First-principles data

* D019 Mn3Ga in P63/mmc: DFT-HSE06 ΔEf -0.04 eV/atom
* C10H15N3S8 in P1: revTPSS (remark: doubtful: it includes the strain energy of another functional's geometry) ΔEf 0.04 eV/atom
* MoGe3S4Se4 in P3m1: SCAN+rVV10 (remark: doubtful: it includes the strain energy of another functional's geometry) ΔEf -0.26 eV/atom
* MgCd3S2TeSe in Pm: DFT-r2SCAN ΔEf -0.87 eV/atom
* CeIrAl4Ge2 (cerium iridium aluminum germanide) in P4/mmm: DFT-PBEsol ΔEf -0.61 eV/atom
* Y3Ni3Mg2N2 (yttrium nickel magnesium nitride) in R-3m: DFT-HSE06 (remark: doubtful: it includes the strain energy of another functional's geometry) ΔEf -0.41 eV/atom
* PdGaF6 (palladium gallium fluoride) in C2/m: r2SCAN+rVV10 ΔEf -2.07 eV/atom
* InGa4AlSb6 (indium gallium aluminum antimonide) in Pmm2: DFT-HSE06 ΔEf -0.24 eV/atom
* AuCu4Mg3Zn intermetallic in Fmm2: MS1 (remark: doubtful: it includes the strain energy of another functional's geometry) ΔEf -0.17 eV/atom
* LaScP2 in R-3m: DFT-r2SCAN ΔEf -1.70 eV/atom
* ordered In2Se0.5S0.5 in P-3m1: DFT (LDA) (remark: doubtful: it includes the strain energy of another functional's geometry) ΔEf -0.37 eV/atom
* Ti4MnPd3 in P4/mmm: DFT-PBEsol ΔEf -0.52 eV/atom